Simulation summary

According to DFT (PBE), CuGaSeS (I212121) (3 + 3 superlattice) has a harmonic mean of the directional hole effective masses of 0.182 m_e.

At the DFT (PBEsol) level, Co2Fe2NiPt (P4mm) (1 + 1 superlattice) shows a ΔEf of 0.00 eV per atom.

At the hybrid DFT (HSE06) level, a two-dimensional crystal of BiSbSe2Te (two layers, parallel, Se over Te) shows a calculated smallest direct gap of 1.088 eV.

According to DFT (PBE), BaCaNbO6Zr (Cm) (1 + 1 superlattice) has an atomic volume of 14.2 Å3/atom.

According to vdW-DF-cx, a two-dimensional crystal of SSeTi has a density of states within about 0.2 eV of the Fermi energy of 0.256 states/eV per atom.

At the vdW-DF-C09 level, LiSbS2 (P4/mmm) shows a ΔEf of -0.84 eV per atom.

According to GFN1-xTB (tight binding), zinc-blende GeSi (1 + 1 superlattice) has an atomic volume of 23.1 Å3/atom.

At the optB88-vdW level, a two-dimensional crystal of InS (two layers, parallel, S over S) shows an adhesion energy between the two layers of 0.211 J/m².

According to DFT (r2SCAN), a two-dimensional crystal of Sb2Se2Te (two layers, turned 180°, Se over Sb) (remark: doubtful) has a CBM depth below vacuum of 4.10 eV.

At the AM05 level, Si2TiZr (Pmn2_1) shows a density of states within about 0.4 eV of the Fermi energy of 0.383 states/eV per atom.

At the EAM (force field) level, FeW (Pm-3m) (1 + 1 superlattice) shows an atomic volume of 13.5 Å3/atom.

At the PBE+D3(BJ) level, Cl8HfZr (P2) (1 + 1 superlattice) (remark: doubtful) shows an electron effective mass m* of 6.63 m_e.

At the r2SCAN+rVV10 level, a two-dimensional crystal of BN (two layers, parallel, N over N) shows a calculated smallest direct gap of 4.781 eV.

According to DFT (r2SCAN), WSeTe (P-6m2) has a calculated energy band gap of 0.75 eV.

According to MACE-MPA-0 (machine-learned potential), Mg2O2SSe (R3m) (1 + 1 superlattice) has a ΔEf of -1.30 eV per atom.

According to r2SCAN+rVV10, a two-dimensional crystal of MoS2 (two layers, turned 180°, S over Mo) has a CBM depth below vacuum of 4.30 eV.

At the AM05 level, In2PSb (R3m) shows a density of states within about 0.4 eV of the Fermi energy of 0.071 states/eV per atom.

According to DFT (LDA), a sheet of GeC (two layers, turned 180°, C over Ge) has a calculated energy band gap of 1.79 eV.

According to optB86b-vdW, a two-dimensional crystal of InTe (remark: doubtful: it includes the strain energy of another functional's geometry) has a ΔEf of -0.21 eV per atom.

According to PBE+D4, zinc-blende GaSb has an atomic volume of 28.9 Å3/atom.

According to PBEsol+D3, a two-dimensional crystal of BiSbSeTe2 (remark: doubtful) has an IP of 5.09 eV.

According to DFT (PBE), BaSrZrSnO6 (Pmmm) (1 + 1 superlattice) (remark: doubtful) has a harmonic mean of the directional hole effective masses of 1.181 m_e.

According to DFT (r2SCAN), C4HfMoZr2 (Cm) has a density of states within about 0.4 eV of the Fermi energy of 0.282 states/eV per atom.

At the DFT (PBE) level, C2SiV (P6_3mc) shows a ΔEf of 0.07 eV per atom.